Calculated properties

Task: estimate the DFT (PBEsol) result for a neutral Al-on-Ga antisite defect (AlGa) (site 1 of 3) in Sc2Ga3Al3N8 (Pm) (32-atom simulation cell, with respect to the elemental phases).
Answer: formation energy -1.7 eV

Task: estimate the DFT (r2SCAN) result for the (001) surface plane of HgP2 (P43212) (9.8 Å thick).
Answer: ionization energy 4.9 eV